{"compound": "gas-phase dissociation Ti(OMe)3(SMe)⁻ → Ti(OMe)2(SMe)⁻ + OCH3", "method": "ωB97M-V//ωB97X-D3(BJ)", "remark": "not checked against measurements", "dissociation energy at 0 K [eV]": 4.40}
{"compound": "copper (Cu)", "space_group": "Fm-3m", "system": "In-Rh complex formed by replacing two Cu atoms with one In and one Rh, separated by 2.63 Å, their lattice sites by 2.53 Å, 4 host atoms adjacent to both, 108-site supercell", "method": "DFT-r2SCAN", "excess relaxation volume of the pair over the two separated defects combined [Å^3]": 0.2, "greatest distance moved by a host atom [Å]": 0.10, "q_Bader(In) [e]": 0.48, "minimum In-Cu distance [Å]": 2.58, "displacement of In from the ideal lattice site [Å]": 0.03, "q_Bader(Rh) [e]": -0.48}
{"compound": "quartz (silica)", "space_group": "P3_221", "system": "Re_{Si}, lowest-energy configuration for each charge state", "method": "DFT-HSE06", "remark": "the supercell may bias an open shell's anisotropy; not checked against measurements", "rate of change of the formation energy with equibiaxial tensile strain in (001), charge +1, Fermi level at the top of the valence band [meV/%]": -12, "dE_f/dε for uniaxial stress ∥ [100] (ε > 0 in tension, q = +1, EF = E_VBM, min. over orientations) [meV/%]": -14, "max. dE_f/dε over orientations (uniaxial stress ∥ [100], tensile ε > 0, q = +1, EF = E_VBM) [meV/%]": 9}
{"compound": "rutile titanium dioxide", "system": "Al_{Ti}, charge +1, spin 1, about Cs symmetry, nucleus: O with 3 Ti at 1.92 to 2.04 Å, 2.75 Å from the atom with the most spin, mean of 2 alike", "method": "PBEsol on HSE06 geometries", "¹⁷O Fermi contact term [MHz]": -4.19, "axial component of the ¹⁷O hyperfine tensor, (A∥ − A_iso)/2 [MHz]": 2.99, "CQ(¹⁷O) [MHz]": -1.30, "N↑ − N↓ in the atom's Voronoi cell [electrons]": 0.071}
{"compound": "Al3Sc", "space_group": "Pm-3m", "system": "Ag on Al's site", "method": "PBEsol + defect scattering theory", "remark": "not checked against measurements", "dilute-limit defect resistivity per at.% [μΩ cm per at.%]": 5.68}
{"compound": "amorphous indium gallium zinc oxide with an atomic ratio of In:Ga:Zn = 1:2:1", "system": "Ga atom (bonded to 5 O at 1.82 to 1.99 Å), non-defective cell, melt-quench realization 1", "method": "HSE06 on r2SCAN geometries", "remark": "such values missed their lab check; a learned potential made the glass", "NQCC C_Q for Ga-71 [MHz]": -16.1}
{"compound": "amorphous In-Ga-Zn oxide (In:Ga:Zn = 2:2:1)", "system": "In atom (bonded to 5 O at 2.03 to 2.29 Å), defect-free, quenched sample 5", "method": "HSE06 on r2SCAN geometries", "remark": "such values missed their lab check, which had only other elements; a learned potential made the glass", "quadrupole coupling constant C_Q of ¹¹⁵In [MHz]": -284}
{"compound": "abstraction reaction SnCl4 + H → SnCl3 + HCl in the gas phase", "method": "ωB97M-V//ωB97X-D3(BJ)", "remark": "this method missed its lab check on activation energies", "enthalpy barrier at 298 K with respect to the free reactants on the doublet potential energy surface [kJ/mol]": 32.3}
{"compound": "boron interstitial solute in the (101)[010] symmetric tilt grain boundary of the θ-CuAl2 phase", "system": "1 solute atom per 0.92 nm²", "method": "RPBE", "remark": "not checked against measurements; a lower structure of the clean boundary exists", "change in ideal work of separation per segregant atom, Rice-Wang thermodynamic model, segregant at its most favourable site on either fracture surface (negative if embrittling) [eV]": 0.04}
{"compound": "wurtzite GaN with In on 33.3% of the cation sites", "system": "(0001) film at +2% biaxial strain, one quasi-random Ga32In16N48 cell, single domain", "method": "r2SCAN+rVV10", "remark": "this method missed its lab check", "substrate-clamped piezoelectric constant d33,f in the out-of-plane direction [pm/V]": 4.38}
{"compound": "wurtzite GaN with Hf on 18.8% of the cation sites and compensating vacancies on 6.25% of the cation sites", "system": "stress-free, one quasi-random Ga36Hf9N48 cell, lowest unconstrained path found for polarization reversal in 48 formula units", "method": "r2SCAN+rVV10", "remark": "not checked against measurements", "polarization reversal barrier [meV per formula unit]": 69.5}
{"compound": "Σ53 (720)[001] symmetric tilt grain boundary in fcc Ir", "method": "DFT-PBEsol", "remark": "not checked against measurements", "ideal work of separation [J/m2]": 4.86}
{"compound": "ZrO2 in the tetragonal P42/nmc structure with Co replacing 9.38% of the cations, charge-balanced by vacancies on 4.69% of the O sites", "system": "zero stress, one Zr29Co3O61 special quasirandom structure (SQS)", "method": "r2SCAN+rVV10", "remark": "this method missed its lab check", "relative energy with respect to the ferroelectric Pca2_1 phase [meV per formula unit]": -39.7}
{"compound": "dissociative electron attachment to gas-phase ReOF3 yielding ReOF2⁻ + F", "method": "PBE0-D3(BJ)//ωB97X-D3(BJ)", "remark": "not checked against measurements; a ground state's spin is unsure", "thermochemical threshold at 0 K [eV]": 2.49}
{"compound": "gas-phase dissociative ionization e⁻ + GaMe2(OiPr) → GaMe2 + OiPr⁺ (rearranged) + 2 e⁻", "method": "CCSD(T)//ωB97X-D3(BJ)", "remark": "not checked against measurements", "thermochemical threshold at 0 K [eV]": 9.98}
{"compound": "disilicon dinitride oxide (Si2ON2)", "space_group": "Cmc2_1", "system": "Pd_{Si}", "method": "DFT-r2SCAN", "shortest Pd–O bond length, q = -3 [Å]": 2.04, "Δr(Pd) from the lattice site, q = -3 [Å]": 0.74, "shortest Pd–O bond length, q = -4 [Å]": 2.07, "Δr(Pd) from the lattice site, q = -4 [Å]": 0.82}
{"compound": "C/CoSi2(111) adlayer system with atomic C on the Si termination", "system": "A = 1.12 nm²", "method": "optB88-vdW//rev-vdW-DF2", "remark": "not checked against measurements; the surface itself rearranges; lies above a mixture of thinner and denser layers in rev-vdW-DF2", "ΔEf per adsorbate at 3.6 nm^-2 vs. CH4(g) and H2(g), mean [eV]": 2.66, "ΔEf per adsorbate at 5.4 nm^-2 vs. CH4(g) and H2(g), mean [eV]": 2.66, "ΔEf per adsorbate at 8.1 nm^-2 vs. CH4(g) and H2(g), mean [eV]": 2.55}
{"compound": "substitutional cerium at the Hf site in the 180° polarization domain wall lying on (100) in Pca2_1 Hf0.5Zr0.5O2", "system": "with the tetragonal pattern reversed and the polar layers in register, cations ordered in planes that alternate along c, charge 0, defect at (0, 0, 0) of the non-polar parent's cell, one defect per 51 Å² of wall, wall moving with oxygen crossing the cation plane", "method": "LDA on r2SCAN+rVV10 geometries", "remark": "not checked against measurements", "domain-wall propagation barrier in the absence of the defect, at equal wall area [eV]": 0.138}
{"compound": "Ru (0001), bare", "system": "reaction HfCp(NMe2)3 → Hf(C5H5)(NMe2)2* + NMe2* (HfCp(NMe2)3 = (cyclopentadienyl)tris(dimethylamido)hafnium) at a full inhibitor layer of bis(dimethylamino)dimethylsilane (bound by SiMe2(NMe2)2 → SiC6H17N2* + ½ H2; 1.9 per nm²), supercell area of 1.57 nm²", "method": "r2SCAN+rVV10", "remark": "not checked against measurements; a product has no bond to the surface, and might desorb; the inhibitors move aside, over an unknown barrier", "reaction energy with the products still adsorbed, referenced to the separated reactants [eV]": 0.80}
{"compound": "Σ17(223)[1-10] STGB in diamond-cubic Ge", "method": "DFT-HSE06", "remark": "not checked against measurements; a lower structure may exist; may not be converged; may depend on the cell's size", "ideal work of separation [J/m2]": 1.93}
{"compound": "Hf0.5Zr0.5O2 in the tetragonal P42/nmc structure with Y replacing 6.25% of the cations, charge-balanced by vacancies on 1.56% of the O sites", "system": "coherent with the (111) plane of the polar phase at +3% biaxial strain, in its own most stable orientation, one SQS supercell (Hf15Zr15Y2O63)", "method": "r2SCAN+rVV10", "remark": "the tetragonal cell is distorted, and is tetragonal only on average", "average Born effective charge of Y [e]": 3.98, "average Born effective charge of Hf [e]": 5.18, "average Born effective charge of Zr [e]": 5.29, "average Born effective charge of O [e]": -2.62}
{"compound": "dissociation of adsorbed Si2H6 into 2 adsorbed SiH3 on Rh(111) at a Cl precoverage of 6.0 nm⁻²", "system": "A = 1.01 nm²", "method": "r2SCAN+rVV10//rev-vdW-DF2", "remark": "the same calculation in rev-vdW-DF2 missed its lab check on clean surfaces' barriers; the path may rise further; only an estimate, as no saddle converged; the slab's lower magnetic state isn't used; further bonds break past the saddle", "apparent activation energy relative to the gas-phase reactant [eV]": -0.36}
{"compound": "Zr-site vacancy at the Si/Zr-terminated surface of the CrB-type ZrSi(001) slab", "system": "bulk-truncated surface", "method": "DFT-PBEsol", "remark": "the same calculation in r2SCAN missed its lab check on pure metals' adatoms; a lower path may exist; uses lower magnetic states in which it wasn't relaxed; this ideal face wouldn't be stable in equilibrium", "Em (⊥ [100]) [eV]": 4.05, "E_f + Em, diffusion ⊥ [100], stoichiometric, 300 °C [eV]": 4.77}
{"compound": "a-InGaZnO4 cooled at a rate of 270 × 10¹² K/s", "system": "In atom (bonded to 5 O; to 6 O without the defect; 3.82 Å from the defect) at interstitial H (charge -1; as a hydroxyl; nearest metals Ga at 2.5 Å, In at 2.7 Å, Zn at 3.0 Å, In at 3.4 Å and In at 3.5 Å)", "method": "LAK on r2SCAN geometries", "remark": "such values missed their lab check, which had only other elements; a learned potential made the glass; it may ionize in a larger cell; metals trap two of the electrons, and in HSE06 such forms are almost never as stable as charge +1", "quadrupole coupling constant C_Q of ¹¹⁵In [MHz]": 200}
{"compound": "diamond cubic Si", "space_group": "Fd-3m", "system": "Tl on Si's site, charge 0, spin 1/2, about C3v symmetry, nucleus: Si with 4 Si at 2.35 to 2.36 Å, 7.89 Å from the atom with the most spin, mean of 3 alike", "method": "PBEsol on HSE06 geometries", "remark": "probably depends on the cell's size", "N↑ − N↓ in the atom's Voronoi cell [electrons]": 0.010}
{"compound": "aqueous cleavage of the Sn-O bond of Sn(OH)3-OSn(OH)2CH3 (a cluster model of a tin-oxo resist) by HF with H3O⁺", "system": "3 more waters included explicitly, 1 mol dm⁻³ etchant with its components already associated, metal first takes up the new ligand", "method": "ωB97M-V/SMD//B3LYP-D4", "remark": "this method missed its lab check; the metal has fewer neighbors than in many solids, so may react far more easily than its film; the metal may hold too few waters; ωB97M-V's barriers on metals are below measured ones; forms with a further bridge, which can be much lower, were left out", "Gibbs free energy barrier at 25 °C (largest rise from the reactants or any preceding minimum) [kJ/mol]": 45.6, "log10 k (Eyring, per bond, k in s⁻¹, 25 °C, 1 M preassociated etchant)": 4.8}
{"compound": "isolated W atom on free-standing monolayer h-BN with a four-atom hole (one N and its 3 neighbours) passivated by one H on each of its 6 rim atoms", "method": "RPBE on r2SCAN+rVV10 geometries", "remark": "not checked against measurements; assumes that the spin changes freely", "penetration barrier through the sheet from the landing site [eV]": 1.18}
{"compound": "reaction Ge(SH)3(g) + e⁻ → Ge(SH)2(g) + SH⁻(g)", "method": "B2GP-PLYP-D3(BJ)//ωB97X-D3(BJ)", "remark": "not checked against measurements", "thermochemical threshold at 0 K [eV]": -0.85}
{"compound": "*BH2Cl → *BHCl + *H over W(110)", "method": "harmonic transition-state theory on optB88-vdW//rev-vdW-DF2", "remark": "the same calculation in rev-vdW-DF2 missed its lab check on barriers", "log10 k_fwd (s⁻¹) at 200 °C": 9.4, "log10 k_fwd (s⁻¹) at 300 °C": 10.2, "log10 k_fwd (s⁻¹) at 400 °C": 10.8, "log₁₀(k_−1/s⁻¹), reverse step, per site with θ = 1 for each reacting adsorbate, T = 300 °C": 8.4, "reactive sticking coefficient at 300 °C (log10)": 0.0}
{"compound": "H2O adsorbed on a bare amorphous Al2O3 slab", "system": "coverage 0.90 per nm², reacted: split into OH (on Al) and H (on O), 1 O-H bond opened", "method": "rev-vdW-DF2//r2SCAN+rVV10", "remark": "not checked against measurements; one small patch, and a learned potential made the glass; other products may be lower", "adsorption energy with surface reaction, referenced to the gas-phase molecule (exothermic negative) [eV]": -2.01}
{"compound": "the fcc Rh(111) / 2 atomic planes of bcc W(110) / fcc Rh(111) junction", "system": "listed from the bottom up, matched at 6:5:6 surface cells, strained by up to 2.6%, each crystal's close-packed rows turned from the last one's by 19° then 19°, the two leads aligned", "method": "DFT-r2SCAN", "remark": "an idealized interface", "Q_Bader/A of the lower Rh [e/nm²]": -4.3, "net charge per unit area of the W from Bader analysis [e/nm²]": 8.6, "areal Bader charge density of the top Rh [e/nm²]": -4.3}
{"compound": "Cl-terminated Si(001)-2×1 (except at the reaction site)", "system": "reaction CH3* + H* → CH4(g) (recombinative desorption) at the two atoms of one dimer (Si-CH3 and Ge-H), simulation cell of area 2.36 nm²", "method": "HSE06-D3(BJ)//r2SCAN+rVV10", "remark": "its k-points omit Γ, so the gap may be too wide; other bonds change too; the surface rearranged as it relaxed", "calculated energy gap of the thin slab including surface states at the reaction's saddle point [eV]": 2.00, "calculated thin-slab band gap with surface states for the product surface after any gaseous product has desorbed [eV]": 1.63, "slab HOMO energy vs. vacuum after reaction (any gas-phase product removed) [eV]": -6.46, "lowest unoccupied energy level of the product slab with respect to vacuum, without any gaseous by-product [eV]": -4.83}